Simulation summary

CaZn2P2 (P-3m1, no. 164) | DFT-HSE06 | magnetic moment per atom: 0.00 μ_B/atom
SmAu2Zn9 (I4_1/amd, no. 141) | DFT-r2SCAN (remark: 4f moments left out) | magnetic moment per atom: 0.00 μ_B/atom
La2Si3O9 (P6_3/m, no. 176) | DFT-HSE06 | magnetic moment per atom: 0.00 μ_B/atom
SrAg2GeSe4 (I222, no. 23) | DFT-HSE06 | magnetic moment per atom: 0.00 μ_B/atom